MgNi$_2$In$_2$ in Pmmn was studied in r2SCAN meta-GGA, where its average Bader charge of Mg equals 1.56 e, its average Bader charge of Ni equals -0.86 e and its average Bader charge of In equals 0.07 e.
Within r2SCAN meta-GGA, Pd$_5$AuSe$_8$ in F-43m is found to have an average Bader charge of Pd of 0.27 e, an average Bader charge of Au of 0.04 e and an average Bader charge of Se of -0.17 e.
Ba$_3$CaBi$_2$O$_9$ in P-3m1 was studied in r2SCAN meta-GGA, where its average Bader charge of Ba equals 1.61 e, its average Bader charge of Ca equals 1.57 e, its average Bader charge of Bi equals 2.58 e and its average Bader charge of O equals -1.28 e.
Within r²SCAN+rVV10, KUTiTe5 in Pmma is found to have an average Bader charge of K of 0.85 e, an average Bader charge of U of 1.68 e, an average Bader charge of Ti of 1.42 e and an average Bader charge of Te of -0.79 e.